With DFT (PBEsol), we obtain for ordered AlP₀.₇₅Sb₀.₂₅ (space group P3m1) (using the Ga₄P₃Sb cell parameters) a lowest ω_opt(Γ) (< 0 if imaginary) of 47.10 1/cm.
Calculations on Cs2ZnSnCl6 (space group Fm-3m) with HSE06 hybrid DFT yield a mean atomic volume of 30 A^3/atom.
Calculations on Sc2Te3 (space group R-3c) with DFT-LDA yield a lowest ω_opt(Γ) (< 0 if imaginary) of 56.98 1/cm.
Calculations on InAl₃AsP₃ (space group Amm2) with HSE06 hybrid DFT yield a computed band gap of 1.6 eV.
Calculations on ordered Ga₀.₈Al₀.₂As (space group I4̄m2) with PET-OMAD-S (machine-learned potential) yield a G_Hill of 37.30 GPa, a polycrystalline Young's modulus (Hill) of 93.82 GPa, a Poisson's ratio from the Hill-averaged bulk and shear moduli of 0.258, an empirically estimated Vickers hardness of 5.633 GPa, a polycrystalline longitudinal sound velocity of 4.797 km s⁻¹ and a transverse elastic wave velocity in the polycrystal of 2.741 km s⁻¹.
With PBEsol+SOC, we obtain for Cu₂MnSiSe₂Te₂ (space group Fmm2) a magnetic moment per atom of 0.6 μB/atom.
With AM05, we obtain for ZrSiC₂ (space group P3m1) (+2.4% (0001) biaxial strain, out-of-plane dimension fixed) an energy relative to the unstrained structure of 15.98 meV/atom and an average in-plane stress (tensile positive) of 7.938 GPa.
Calculations on magnesium selenate (space group Pmn2₁) with PET-OMat-S (machine-learned potential) yield a mean atomic volume of 12 A^3/atom.
With r2SCAN meta-GGA, we obtain for Ti₂TaCu₆ (space group P6/mmm) an average DOS within approximately ±0.2 eV of the Fermi level of 0.464 states/eV per atom.
Calculations on Ca2HfZrSbP3 (space group Pm) with r2SCAN meta-GGA yield a mean atomic volume of 23 A^3/atom.
With DFT (PBEsol), we obtain for Hf₂Pd₃Ag (space group P4mm) an average DOS within approximately ±0.4 eV of the Fermi level of 0.413 states/eV per atom.
With PET-OMat-S (machine-learned potential), we obtain for Ni3IrCo4 (space group C222) a mean atomic volume of 11 A^3/atom.